Calculated properties

Task: estimate the r2SCAN meta-GGA result for Au2RbKCs2P2 (Pm, monoclinic) (P = 4 GPa).
Answer: calculated band-gap energy 0.87 eV

Q: What does r2SCAN meta-GGA give for Al2Zn2Y (Fmmm, orthorhombic)?
A: The electronic density of states near the Fermi level (within about 0.4 eV) is 0.258 states/eV per atom and the frequency of the highest optical mode at Γ in the computed cell is 326.0 cm-1.

Task: estimate the r2SCAN meta-GGA result for Ge9Si5 (R3m, rhombohedral).
Answer: cell length a 3.948 Å, lattice parameter c 67.66 Å, crystal density 4.332 g/cc and average nearest-neighbor distance 2.404 Å

Task: estimate the r2SCAN+SOC result for PbLu (Cmcm, orthorhombic).
Answer: calculated band-gap energy 0.00 eV

Task: estimate the HSE06 hybrid DFT result for WOCl3 (Cmcm).
Answer: electronic density of states near the Fermi level (within about 0.4 eV) 0.524 states/eV per atom

Q: What does r2SCAN meta-GGA give for CdMgSe2 (P-4m2, tetragonal) ((100) biaxial strain, ε = +1.5%)?
A: The lattice parameter c is 12.22 Å, the crystal density is 4.371 g/cc, the average nearest-neighbor distance is 2.617 Å, the minimum first-shell coordination distance d_min of Mg is 2.585 Å, the longest center-to-vertex distance in the Mg coordination polyhedron is 2.607 Å and the strain along the (100) plane normal is -1.365 %.

Q: What does LMBJ give for PdNaCsH2 (I4mm, tetragonal) ((001) biaxial strain, ε = -1.5%)?
A: The calculated Eg^dir is 1.597 eV.

Q: What does HSEsol give for In3Co4Ge (Pmmm, orthorhombic)?
A: The electronic density of states near the Fermi level (within about 0.4 eV) is 0.248 states/eV per atom, the spin polarisation near the Fermi level is -25.52 % and the largest local spin magnetic moment μ_spin is 1.558 μ_B.

Q: What does TPSS give for SnGe3 (P-4m2, tetragonal) ((001) biaxial strain, ε = -0.5%)?
A: The volume is 26.5 Å^3/atom.

Task: estimate the GGA-PBEsol result for Ga4InAs5 (I-4m2, tetragonal).
Answer: K0 66 GPa

Task: estimate the DFT-LDA result for NiMgO2 (P4/mmm, tetragonal).
Answer: electronic density of states near the Fermi level (within about 0.4 eV) 0.417 states/eV per atom and largest local spin magnetic moment μ_spin 0.000 μ_B

Task: estimate the Stillinger-Weber (force field) result for Zn6S4SeTe (P3m1, trigonal).
Answer: K0 100 GPa

Task: estimate the GGA-PBEsol result for GaTiHfC (P-3m1, trigonal).
Answer: K0 147 GPa

Q: What does BEEF-vdW give for PtSnTaS6 (Cm, monoclinic)?
A: The E_form is -0.57 eV atom⁻¹.

Q: What does TM give for ilmenite SnCdO3 (R-3, rhombohedral) ((10-10) biaxial strain, ε = +1.2%)?
A: The calculated Eg^dir is 1.318 eV.
When unstrained SnCdO3 (ilmenite, R-3) is measured, the band gap is 3.07 eV.

Task: estimate the PBEsol+DMFT result for Mn5Ge (P-3m1).
Answer: largest paramagnetic-state d-shell local moment at long times 3.557 μ_B and maximum instantaneous local moment of a d shell 3.714 μ_B